Calculated properties

With PBEsol on rescaled r2SCAN geometries, we obtain for an added hydrogen atom in amorphous Mo2C (in one cell, at the most stable site, with nearby atoms Mo 1.97, Mo 2.01, Mo 2.07, Mo 2.07, Mo 2.08, Mo 2.14 Å away, without zero-point energy) (remark: not checked against measurements; a learned potential made the glass) an incorporation energy per atom at the most stable site (H2 gas reference) of -0.39 eV.
Calculations on aluminum- and gadolinium-doped Pca2_1 Hf0.5Zr0.5O2 with the two dopants on 6.25% and 6.25% of the cation sites respectively and 3.12% of the O sites vacant for charge compensation (unstressed, one Hf14Zr14Al2Gd2O62 special quasi-random structure, single-domain, long axis labelled 1, positive 3 along the polarization relative to the fluorite parent phase) with DFT-r2SCAN (remark: not checked against measurements; uncertain, as one strain is very soft; functionals disagree widely) yield a d33 piezoelectric coefficient of -5.3 pm/V.
Calculations on a C atom (bonded to 3 C and Ru) of intact adsorbed Ru(EtCp)2 on pristine W(110) (areal coverage of 0.88 per square nanometer) with r2SCAN+rVV10 (remark: partly dissociated, with a bond stretched by over 18%) yield a smallest bond length d(C–C) of 1.43 Å, a longest C–C bond length of 1.50 Å, a bonded C–Ru distance of 2.23 Å and a height h above the top non-H atom of the adsorbate-free slab of 3.6 Å.
Calculations on Cr on Ni's site in B2 NiAl (Pm-3m) with DFT-r2SCAN (remark: not checked against measurements) yield a one third of the trace of the isotropic elastic dipole tensor, Tr(P)/3 (positive if the defect expands the lattice) of 6.1 eV.
Calculations on the gas-phase dissociative electron attachment e⁻ + WCp(CO)(NO) → WCp(NO)⁻ + CO with B2GP-PLYP-D3(BJ)//ωB97X-D3(BJ) (remark: not checked against measurements; a ground state's spin is unsure; spin-contaminated) yield a 0 K thermochemical threshold energy of 1.76 eV.
Calculations on gaseous SbOF3⁻ (doublet, anion of: trifluorooxoantimony) with ωB97X-D3(BJ) yield a ∠(F–Sb–O)_max of 112 deg.
With DFT-PBEsol, we obtain for the Ruddlesden-Popper phase Ba3Sn2O7 (fully relaxed, space group I4/mmm, axes of the ideal Ruddlesden-Popper cell with a ≤ b) (remark: the same calculation in r2SCAN+rVV10 missed its lab check) a soft-mode frequency (E ∥ a) of 119 cm^-1, a frequency of the soft mode polarized along b of 119 cm^-1, a soft TO mode frequency for E ∥ c of 144 cm^-1, a soft-mode fraction of the ionic dielectric constant along a of 0.23, a fractional soft-mode contribution to ε_ion along b of 0.23 and a soft-mode share of the c-axis lattice permittivity of 0.40.
With r2SCAN+rVV10//rev-vdW-DF2, we obtain for the loss of one H atom from adsorbed N(CH3)3 to the Al/Rh-terminated RhAl(110) surface, leaving CH3N(CH2)CH3* and H* (remark: not checked against measurements) a reaction energy at infinite separation of the adsorbed species of -0.11 eV.